Computed values

clean Pd(111), reacted H2O2 (split into 2 × OH (on Pd)), surface concentration Γ = 0.95 nm⁻²
functional: r²SCAN on r²SCAN+rVV10 geometries
remark: other products may be lower
Φ (with adsorbate): 5.35 eV

clean W(110), adsorbed product of the step AlHMe2 → AlMe2* + H*, surface concentration Γ = 0.88 nm⁻²
functional: r²SCAN on r²SCAN+rVV10 geometries
remark: the product may have lower forms
Φ (with adsorbate): 4.76 eV

clean Cu(100), adsorbed atomic H, surface concentration Γ = 0.99 nm⁻²
functional: r²SCAN on r²SCAN+rVV10 geometries
Φ (with adsorbate): 4.59 eV

bare Pt(111), adsorbed product of the step H2O → OH* + H* (H2O dissociates at a bond to H), coverage 0.94 per nm²
functional: r²SCAN on r²SCAN+rVV10 geometries
remark: the program warned about the relaxation's electronic state; the product may have lower forms
Φ (with adsorbate): 5.54 eV

bare cubic TaN(100), distorted, intact adsorbed benzotriazole, coverage 0.65 per nm²
functional: r²SCAN on r²SCAN+rVV10 geometries
remark: the thin slab distorts; the surface is metastable, as it has a lower form
Φ (with adsorbate): 3.26 eV

bare Ta(110), reacted WF6 (split into F4W (on Ta) and 2 × F (on Ta)), coverage 0.81 per nm²
functional: r²SCAN on r²SCAN+rVV10 geometries
remark: other products may be lower
Φ (with adsorbate): 4.78 eV

clean Ir(111), intact adsorbed TiBr4, surface concentration Γ = 0.98 nm⁻²
functional: r²SCAN on r²SCAN+rVV10 geometries
Φ (with adsorbate): 5.46 eV

clean NiSi(010) slab (Miller indices referred to the Pnma cell with b shortest), intact adsorbed CpH, surface concentration Γ = 0.89 nm⁻²
functional: r²SCAN on r²SCAN+rVV10 geometries
remark: the thin slab distorts; the surface is metastable, as it has a lower form
Φ (with adsorbate): 4.19 eV

clean Co(0001), intact adsorbed butanal, surface concentration Γ = 1.19 nm⁻²
functional: r²SCAN on r²SCAN+rVV10 geometries
Φ (with adsorbate): 4.14 eV

bare CoSi2(111) slab whose topmost trilayer is Si–Co–Si, reacted NbCl5 (split into Cl3Nb (on Co and Si) and 2 × Cl (on Si)), surface concentration Γ = 0.91 nm⁻²
functional: r²SCAN on r²SCAN+rVV10 geometries
remark: other products may be lower
Φ (with adsorbate): 5.56 eV

Ru(0001), with a quarter layer of O in hcp hollows (2×2), reacted SiMeCl3 (split into CH3ClSi (on O and Ru) and 2 × Cl (on Ru)), coverage 0.99 per nm²
functional: r²SCAN on r²SCAN+rVV10 geometries
remark: other products may be lower
Φ (with adsorbate): 4.94 eV

TiN(111), with a full layer of O in the places of the next N, and H on one O in three, adsorbed product of the step O-H* + InMe3 → O-InMe2* + CH4, coverage 1.08 per nm²
functional: r²SCAN on r²SCAN+rVV10 geometries
remark: an idealized termination; the product may have lower forms
Φ (with adsorbate): 3.55 eV